Computed values

When tricarbonyl(trimethylenemethane)ruthenium adsorbed on a full inhibitor layer of 2,2,6,6-tetramethyl-3,5-heptanedione (enol) (bound by Hthd → C11H19O2* + ½ H2; 1.9 per nm²), less one molecule per cell, on clean (0001) surface of ruthenium (1.57 nm² supercell) is calculated with r2SCAN+rVV10, the closest approach of the molecule's C to any surface Ru atom is 2.40 Å, the height of the precursor's Ru relative to the undisturbed layer's topmost non-H atom is -0.7 Å and the adsorbate net charge from Bader analysis is -0.20 e.